crystal & case & functional & remark & binding energy (positive if bound) relative to interstitial H 8.3 Å into the Si0.75Ge0.25 (Fermi level at the VBM of Si0.75Ge0.25) [eV] & binding energy (positive if bound) relative to interstitial H 8.3 Å into the Si0.75Ge0.25 (Fermi level at mid-gap of Si0.75Ge0.25) [eV] \\
\hline
a regular Si-Si bond with added H near the interface of SiO2 on Si0.75Ge0.25(001) strained to Si & 1.6 Å into the Si0.75Ge0.25 from interface 1 & HSE06 & one site in one model; not checked against measurements & 0.40 & 0.39 \\